DFT results

PBEsol predicts that InAl$_2$AsBi$_2$(010) [Cm, No. 8] (slab thickness = 6.7 Å) (remark: doubtful: it includes the strain energy of another functional's geometry) has a surface energy of 0.52 J/m². PBEsol predicts that the (10$\bar{1}$0) surface of Ni-Pt compound NiPt [R$\bar{3}$m, No. 166] (slab thickness = 5.4 Å) has a surface energy of 2.30 J/m². PET-MAD-S 1.6 (machine-learned potential) predicts that the (100) surface of titanium niobium nitride Ti$_5$NbN$_6$ [C2/m, No. 12] (slab thickness = 4.5 Å) has a surface energy of 3.11 J/m². PBEsol gives the (001) surface of Fe2N [Pbcn] (4.7 Å film) (remark: doubtful: it includes the strain energy of another functional's geometry) a surface energy of 1.88 J/m².